Calculated properties

We ran r2SCANh on Zn23SnMo8N32 (Cm) and found that its formation energy is -0.3 eV per atom.